Calculated properties

* Ge-doped t-ZrO2 (P42/nmc) with 3.12% cation substitution and 3.12% of O sites vacant, the vacancies left uncompensated, 0 GPa, Zr31GeO62 quasirandom supercell, single configuration: DFT (PBEsol) (remark: the same calculation in r2SCAN+rVV10 missed its lab check) mean static k value at fixed strain 48.2, ε_min^S (static, smallest principal value) 21.7, intermediate principal low-frequency dielectric constant at constant strain, ionic plus electronic 58.9, ε_max^S (static, largest principal value) 63.9
* O-deficient, B-doped monoclinic ZrO2 (P21/c), 6.25% of cation sites holding B and 1.56% of O sites empty for charge neutrality, 0 GPa, Zr30B2O63 quasirandom supercell, single configuration: hybrid DFT (HSE06) mean static k value at fixed strain 18.3, ε_min^S (static, smallest principal value) 16.3, intermediate principal low-frequency dielectric constant at constant strain, ionic plus electronic 18.8, ε_max^S (static, largest principal value) 20.0
* polar o-ZrO2 with 18.8% of the cations replaced by Ti, 0 GPa, Zr26Ti6O64 quasirandom supercell, single configuration: hybrid DFT (HSE06) mean static k value at fixed strain 31.4, static k value along the long a-axis at fixed strain 23.2, εb at fixed strain (static) 34.1, static k value along the polar c axis at fixed strain 36.9
* defective rutile TiO2 with 2 O substituted by N and 1 additional O atom removed in a cell of 8 formula units, minimum-energy arrangement among those tried, cell and ions relaxed to zero stress, Imm2, a ≤ b along the undistorted rutile axes, single-domain state, fixed cell, 0 K: DFT (LDA) (remark: the same calculation in r2SCAN+rVV10 missed its lab check; undoped rutile TiO2 comes out much too soft) isotropic average of the static dielectric tensor 65.2, static relative permittivity along the a axis 55.7, static permittivity εb 55.7, static k value in the c direction 84.1
* Pca2₁ ZrO2 with 3.12% Ba on cation sites, compensated by vacancies on 1.56% of O sites, (001) film, biaxial strain ε = +3%, one quasi-random cation arrangement in a Zr31BaO63 cell: DFT (LDA) (remark: not checked against measurements) mean static k value at fixed strain 28.9, static dielectric constant perpendicular to the film plane at constant strain 29.9, tr(ε∞)/3 5.45, static k value along the long a-axis at fixed strain 24.0, εb at fixed strain (static) 32.7, static k value along the polar c axis at fixed strain 29.9
* a (111) superlattice of perovskite SrTiO3 and SrSnO3, 3 and 1 cation planes in turn, stress-free, space group C2/m, pseudocubic axes a ≤ b ≤ c, single domain at 0 K and fixed strain: DFT (PBEsol) (remark: the same calculation in r2SCAN+rVV10 missed its lab check; its symmetry isn't settled; omits the quantum motion that keeps real SrTiO3 non-polar) isotropic average of the static dielectric tensor 151, out-of-plane εs 62.6, static relative permittivity along the a axis 116, static permittivity εb 169, static k value in the c direction 169
* monoclinic (P21/c) HfO2 with In on 6.25% of the cation sites and compensating vacancies on 1.56% of the O sites, clamped to the polar phase's (001) plane at 0% biaxial strain, in its own lowest orientation, one quasi-random Hf30In2O63 cell: DFT (r2SCAN) (remark: not checked against measurements) mean static k value at fixed strain 17.4, out-of-plane static permittivity at fixed strain, long axis along the film normal and twofold axis in plane 14.8, tr(ε∞)/3 4.53, ε_min^S (static, smallest principal value) 14.5, intermediate principal low-frequency dielectric constant at constant strain, ionic plus electronic 18.8, ε_max^S (static, largest principal value) 19.0
* t-phase Hf0.5Zr0.5O2 (space group P42/nmc), coherent with the (101) plane of the polar phase at +2% biaxial strain, in its own most stable orientation, one SQS supercell (Hf16Zr16O64): DFT (r2SCAN) (remark: the same calculation in r2SCAN+rVV10 missed its lab check; the tetragonal cell is distorted, and is tetragonal only on average) mean static k value at fixed strain 35.3, static κ normal to the film at fixed strain, fourfold axis about 45° off the film normal 30.6, ε_min^S (static, smallest principal value) 18.7, intermediate principal low-frequency dielectric constant at constant strain, ionic plus electronic 42.4, ε_max^S (static, largest principal value) 44.9
* Pca2₁ ZrO2 with 3.12% Sr on cation sites, compensated by vacancies on 1.56% of O sites, (111) film, biaxial strain ε = +2%, one quasi-random cation arrangement in a Zr31SrO63 cell: DFT (PBEsol) (remark: not checked against measurements) mean static k value at fixed strain 29.4, static dielectric constant perpendicular to the film plane at constant strain 28.5, tr(ε∞)/3 5.43, static k value along the long a-axis at fixed strain 24.3, εb at fixed strain (static) 31.4, static k value along the polar c axis at fixed strain 32.6
* tetragonal (P42/nmc) Hf0.5Zr0.5O2 with Y on 3.12% of the cation sites and H on 1.56% of the anion sites, stress-free, one quasi-random Zr16Hf15YO63H cell: r2SCAN+rVV10 (remark: this method missed its lab check; functionals disagree widely) mean static k value at fixed strain 60.1, ε_min^S (static, smallest principal value) 18.0, intermediate principal low-frequency dielectric constant at constant strain, ionic plus electronic 79.9, ε_max^S (static, largest principal value) 82.5
* tetragonal (P42/nmc) ZrO2, clamped to the polar phase's (101) plane at -3% biaxial strain, in its own lowest orientation: DFT (PBEsol) (remark: the same calculation in r2SCAN+rVV10 missed its lab check) mean static k value at fixed strain 36.6, static κ normal to the film at fixed strain, fourfold axis about 45° off the film normal 39.5, ε_min^S (static, smallest principal value) 18.8, intermediate principal low-frequency dielectric constant at constant strain, ionic plus electronic 38.5, ε_max^S (static, largest principal value) 52.5
* Hf0.5Zr0.5O2:N in the monoclinic P21/c phase, N on 3.12% of the anion sublattice, compensating V_O on 1.56% of sites, coherent with the (001) plane of the polar phase at +2% biaxial strain, in its own most stable orientation, one SQS supercell (Hf16Zr16O61N2): DFT (LDA) (remark: not checked against measurements) mean static k value at fixed strain 18.3, static relative permittivity perpendicular to the film, strain fixed, long and twofold axes in-plane 20.4, tr(ε∞)/3 5.20, ε_min^S (static, smallest principal value) 15.8, intermediate principal low-frequency dielectric constant at constant strain, ionic plus electronic 18.8, ε_max^S (static, largest principal value) 20.4
* Ca:ZrO2, monoclinic P21/c, with Ca on 3.12% of cation sites, compensating V_O on 1.56% and uncompensated V_O on 3.12% of O sites, 0 GPa, Zr31CaO61 quasirandom supercell, single configuration: hybrid DFT (HSE06) (remark: not checked against measurements; only r2SCAN+rVV10 found the lowest electronic state) mean static k value at fixed strain 20.5, tr(ε∞)/3 5.19, ε_min^S (static, smallest principal value) 16.5, intermediate principal low-frequency dielectric constant at constant strain, ionic plus electronic 20.9, ε_max^S (static, largest principal value) 23.9
* dysprosium-doped tetragonal HfO2 (space group P42/nmc) with Dy on 6.25% of its cation sites and compensating vacancies on 1.56% of its O sites, 0 GPa, Hf30Dy2O63 quasirandom supercell, single configuration: DFT (LDA) (remark: the same calculation in r2SCAN+rVV10 missed its lab check; linear only in small fields) mean static k value at fixed strain 42.2, ε_min^S (static, smallest principal value) 21.8, intermediate principal low-frequency dielectric constant at constant strain, ionic plus electronic 48.3, ε_max^S (static, largest principal value) 56.5
* anatase cell of 16 TiO2 units with aluminum replacing 1 of the titanium atoms and 1 Li in the interstices, lowest-energy configuration found, relaxed to zero stress, space group C2, parent anatase axes with a ≤ b, single domain at 0 K and constant strain: DFT (LDA) (remark: the same calculation in r2SCAN+rVV10 missed its lab check) isotropic average of the static dielectric tensor 42.4, static relative permittivity along the a axis 49.7, static permittivity εb 49.7, static k value in the c direction 27.8
* Mg-Mo co-doped m-ZrO2 (P21/c), 3.12 cat% Mg and 3.12 cat% Mo, 0 GPa, Zr30MgMoO64 quasirandom supercell, single configuration: DFT (LDA) mean static k value at fixed strain 20.2, ε_min^S (static, smallest principal value) 16.4, intermediate principal low-frequency dielectric constant at constant strain, ionic plus electronic 21.1, ε_max^S (static, largest principal value) 23.1
* polar orthorhombic (Pca21) HfO2 with Cd on 9.38% of the cation sites and compensating vacancies on 4.69% of the O sites, stress-free, one quasi-random Hf29Cd3O61 cell: DFT (PBEsol) mean static k value at fixed strain 23.6, static k value along the long a-axis at fixed strain 21.2, εb at fixed strain (static) 24.3, static k value along the polar c axis at fixed strain 25.3
* O-deficient, Zn-doped monoclinic Hf0.5Zr0.5O2 (P21/c), 3.12% of cation sites holding Zn and 1.56% of O sites empty for charge neutrality, coherent with the (111) plane of the polar phase at 0% biaxial strain, in its own most stable orientation, one SQS supercell (Zr16Hf15ZnO63): DFT (r2SCAN) (remark: not checked against measurements; the monoclinic phase is strongly distorted) mean static k value at fixed strain 27.6, εr,⊥ (static, clamped), long axis ~55° and twofold axis ~55° to the film's normal, normal within its acute angle 22.0, tr(ε∞)/3 4.66, ε_min^S (static, smallest principal value) 16.9, intermediate principal low-frequency dielectric constant at constant strain, ionic plus electronic 24.3, ε_max^S (static, largest principal value) 41.7
* monoclinic (P21/c) Hf0.5Zr0.5O2 with Sc on 12.5% of the cation sites and compensating vacancies on 3.12% of the O sites, stress-free, one quasi-random Hf14Zr14Sc4O62 cell: DFT (r2SCAN) mean static k value at fixed strain 18.2, ε_min^S (static, smallest principal value) 15.7, intermediate principal low-frequency dielectric constant at constant strain, ionic plus electronic 19.1, ε_max^S (static, largest principal value) 19.9
* anatase TiO2 with 1 Ga for Ti and 1 Sb for Ti in 8 formula units, lowest arrangement found, stress-free, space group P-42m, the ideal anatase cell's axes a ≤ b, single domain at 0 K and fixed strain: DFT (LDA) (remark: the same calculation in r2SCAN+rVV10 missed its lab check) isotropic average of the static dielectric tensor 31.1, static relative permittivity along the a axis 37.1, static permittivity εb 37.1, static k value in the c direction 19.0
* polar o-ZrO2 with 6.25% of the cations replaced by Si, (111) film, biaxial strain ε = +1%, one quasi-random cation arrangement in a Zr30Si2O64 cell: DFT (LDA) (remark: not checked against measurements) mean static k value at fixed strain 27.4, static dielectric constant perpendicular to the film plane at constant strain 27.5, tr(ε∞)/3 5.35, static k value along the long a-axis at fixed strain 20.1, εb at fixed strain (static) 29.8, static k value along the polar c axis at fixed strain 32.2
* monoclinic (P21/c) ZrO2 with Gd on 6.25% of the cation sites, Ti on 3.12% of the cation sites and compensating vacancies on 1.56% of the O sites, stress-free, one quasi-random Zr29Gd2TiO63 cell: DFT (PBEsol) mean static k value at fixed strain 20.8, ε_min^S (static, smallest principal value) 17.7, intermediate principal low-frequency dielectric constant at constant strain, ionic plus electronic 21.4, ε_max^S (static, largest principal value) 23.3
* polar orthorhombic (Pca21) HfO2 with Sn on 25% of the cation sites, stress-free, one quasi-random Hf24Sn8O64 cell: DFT (LDA) mean static k value at fixed strain 21.1, static k value along the long a-axis at fixed strain 18.2, εb at fixed strain (static) 22.4, static k value along the polar c axis at fixed strain 22.6
* aluminum-doped tetragonal ZrO2 (space group P42/nmc) with Al on 12.5% of its cation sites and compensating vacancies on 3.12% of its O sites, 0 GPa, Zr28Al4O62 quasirandom supercell, single configuration: DFT (PBEsol) (remark: the same calculation in r2SCAN+rVV10 missed its lab check; the tetragonal cell is distorted, and is tetragonal only on average) mean static k value at fixed strain 28.1, ε_min^S (static, smallest principal value) 23.4, intermediate principal low-frequency dielectric constant at constant strain, ionic plus electronic 28.9, ε_max^S (static, largest principal value) 31.9